Calculated properties

Zr2O in P-3m1, (11-20) surface, 4.9 Å film | LDA (remark: doubtful: it includes the strain energy of another functional's geometry) | specific surface energy: 2.12 J/m2
Nb5Ta2Ti in I4/mmm, tetragonal, titanium-site vanadium, 1 in every 4 substituted | PBEsol | substitution energy: 0.10 eV
pyrite platinum pernitride, platinum-site nickel, 1 in every 16 substituted | r2SCAN | substitution energy: -0.01 eV
Al8C3N4 in R-3m, rhombohedral, carbon-site phosphorus (6-fold site), 1 in every 9 substituted | HSE06 | average DOS within approximately ±0.4 eV of the Fermi level: 0.100 states/eV per atom
YFe2Ga2C in P4/mmm | PBEsol | average DOS within approximately ±0.4 eV of the Fermi level: 0.656 states/eV per atom
AlAs3Ga2 in Cc, monoclinic, arsenic-site tellurium (site 3 of 3), 1 in every 24 substituted | MS-PBEl (remark: doubtful: it includes the strain energy of another functional's geometry) | substitution energy: 1.10 eV
InRh4Se8(0 0 1) surface in F-43m, cubic, thickness t = 5.3 Å | r2SCAN+D3(BJ)-ATM | specific surface energy: 0.58 J/m2
Si7Sn3 in Imm2, orthorhombic, neutral vacant tin site (site 2 of 3), periodic cell with 30 atoms | HISS | average DOS within approximately ±0.4 eV of the Fermi level: 0.062 states/eV per atom
Zr2CoNi in P21/m, (010) surface, 8.0 Å film | LDA (remark: doubtful: it includes the strain energy of another functional's geometry) | specific surface energy: 2.26 J/m2
In2Rh(10-10) surface in P-62m, hexagonal, thickness t = 6.4 Å | r2SCAN | specific surface energy: 1.09 J/m2
barium tungstate in C2/c, monoclinic, tungsten-site cobalt, 1 in every 4 substituted | N12-SX (remark: doubtful) | theoretical widest gap in the density of states around EF: 2.276 eV
BeHg3S2Te2 in Cmm2, orthorhombic | WC (remark: doubtful: it includes the strain energy of another functional's geometry) | ΔH_mix relative to BeHg3Te4 (P-43m) and BeHg3S4 (P-43m): 28.51 meV per atom
MnO5Se2(0 0 1) surface in C2/c, monoclinic, thickness t = 10.2 Å | HISS | ionization energy: 6.96 eV
PdRh2Si2 in P4/mbm, tetragonal, neutral carbon interstitial defect, 30-atom supercell, referenced to the pure elements | r2SCAN (remark: doubtful: it includes the strain energy of another functional's geometry) | ΔEf: 3.53 eV
Mg2S7Se2TeZn8 in Pm, monoclinic | PBEsol | atomic volume: 21.3 A^3/atom
CuHfPt2(1 0 0) surface in I4/mmm, tetragonal, thickness t = 7.9 Å | r2SCAN | average DOS within approximately ±0.2 eV of the Fermi level: 0.803 states/eV per atom
Mo2V9 in C2/m, monoclinic | PBEsol | atomic volume: 13.3 A^3/atom
ScAsTe in P4/nmm, (100) surface, 5.8 Å film | HSE06 | theoretical energy band gap: 0.00 eV
As2BiCd2Ge2P in C2, monoclinic | PBEsol | ΔH_mix relative to Cd2Ge2PAs3 (C2) and Cd2Ge2PBi3 (C2): 12.94 meV per atom
AuCo2Sc4(0001) surface in R-3m, rhombohedral, thickness t = 21.3 Å | r2SCAN+rVV10 | average DOS within approximately ±0.2 eV of the Fermi level: 0.551 states/eV per atom
HfN2Sc in P6_3/mmc, hexagonal | vdW-DF | average DOS within approximately ±0.4 eV of the Fermi level: 0.278 states/eV per atom
AuBiSr(1 1 0) surface in F-43m, cubic, thickness t = 5.0 Å | BEEF-vdW | EA: 3.02 eV
LaNbO8Zr2 in C2, monoclinic, neutral vacant zirconium site (8-fold site), 24-atom supercell, referenced to the pure elements | PBEsol | ΔEf: 13.56 eV
Hf2OP3Zr2 in Cmmm, orthorhombic | r2SCAN | average DOS within approximately ±0.4 eV of the Fermi level: 0.495 states/eV per atom | ΔH_mix relative to Zr4P3O (Cmmm) and Hf4P3O (Cmmm): -11.19 meV per atom
Al5Pd in I4/mcm, tetragonal, neutral vacant palladium site, periodic cell with 48 atoms | HSE06 | average DOS within approximately ±0.4 eV of the Fermi level: 0.249 states/eV per atom
C15 Co2Ti in Fd-3m, cubic | optB86b-vdW | average DOS within approximately ±0.4 eV of the Fermi level: 1.421 states/eV per atom
MoO11Ta2W in R3m, rhombohedral, two-dimensional crystal, 1L | rVV10 | energy of cleavage: 0.53 J/m2
AgAsCaO4 in I-4, tetragonal | HSE06 | theoretical widest gap in the density of states around EF: 3.423 eV | theoretical E_LUMO − E_HOMO: 3.423 eV
SrRu2Ge2 in Fddd, (010) surface, 7.8 Å film | r2SCAN | average DOS within approximately ±0.2 eV of the Fermi level: 0.640 states/eV per atom
orthorhombic gersdorffite (nickel arsenic sulfide), (0 1 0) facet, thickness t = 16.8 Å | HSE06 (remark: doubtful: it includes the strain energy of another functional's geometry) | specific surface energy: 0.63 J/m2
Ag5InSr(1 0 0) surface in I-4m2, tetragonal, thickness t = 3.6 Å | HSEsol | theoretical energy band gap: 0.00 eV
AlCoMn2 in F-43m, cubic, cobalt-site germanium, 1 in every 8 substituted | r2SCAN+rVV10 (remark: doubtful: the run may have ended in a false, metastable or unconverged electronic or spin state) | substitution energy: 1.08 eV